ruthenium [P63/mmc], Sb diffusion by exchange with a vacancy, replacing ruthenium, with a ruthenium-site vacancy as its partner by PBEsol on r²SCAN geometries (remark: the same calculation in r2SCAN missed its lab check on differences between solutes) => intrinsic diffusion activation energy (equilibrium vacancies) 4.94 eV, Ea for diffusion at constant cv 1.90 eV
free-standing GeO2 in the rutile structure (P42/mnm, (110) slab, thickness = 6 cation layers), 2×1 cell, bare, 1 Hf_Ge per 36 Å² cell, dopants in the second cation layer by PBEsol on r²SCAN+rVV10 geometries (remark: not checked against measurements) => solution energy (taking up monoclinic HfO2 and giving off rutile GeO2) 1.350 eV per Hf, change in the vacuum level difference across the slab relative to the undoped slab (surface closer to the dopants minus surface farther away) -0.06 eV